{"formula": "W4Ta3Mo9", "sg": "Pm-3m", "case": "+0.8% biaxial strain in the (110) plane", "xc": "DFT-r2SCAN", "volume [Å³/atom]": 16.2}
{"formula": "Li₂HgSiS₂Se₂", "sg": "Fmm2", "xc": "DFT-r2SCAN", "remark": "doubtful", "hole mass (harmonic mean over directions) [m_e]": 1.049}
{"formula": "Nb2GaC MAX phase", "sg": "P63/mmc", "case": "-0.5% uniaxial strain along [0001]", "xc": "DFT-PBEsol", "volume [Å³/atom]": 14.1}
{"formula": "MoSn₂Se₃Te₃", "sg": "P3m1", "xc": "LDA+SOC", "density of states within about 0.2 eV of the Fermi level [states/eV per atom]": 0.347}
{"formula": "Fe₃CoPt₂", "sg": "C2/m", "xc": "DFT-PBEsol", "longitudinal speed of sound in a polycrystal [km/s]": 4.964, "transverse speed of sound in a polycrystal [km/s]": 2.539, "elastic Debye temperature [K]": 364.1}
{"formula": "In₃Ga₄Sb₃As₄", "sg": "R3m", "xc": "SCAN+rVV10", "calculated band gap [eV]": 0.00}
{"formula": "ordered Ta₀.₅Nb₀.₅N", "sg": "Pmm2", "case": "Pmm2 order with 25% unlike pairs", "xc": "DFT-PBEsol", "formation energy [eV/atom]": -1.37}
{"formula": "InGa4As5", "sg": "Cm", "xc": "GFN1-xTB (tight binding)", "volume [Å³/atom]": 24.2}
{"formula": "CeLi2In", "sg": "Fm-3m", "xc": "DFT-r2SCAN", "volume [Å³/atom]": 21.5}
{"formula": "U₂NiHgSn₂", "sg": "P6̄m2", "xc": "DFT-r2SCAN", "remark": "doubtful", "formation energy [eV/atom]": -0.10}
{"formula": "WSi4C5", "sg": "R3m", "xc": "MACE-MPA-0 (machine-learned potential)", "lowest optical phonon at the zone centre (negative if imaginary) [cm⁻¹]": 92.69}
{"formula": "Mn₂AuSnS₄", "sg": "I4̄2m", "xc": "DFT (LDA)", "density of states within about 0.2 eV of the Fermi level [states/eV per atom]": 0.552, "largest spin moment on one atom [μB]": 3.502}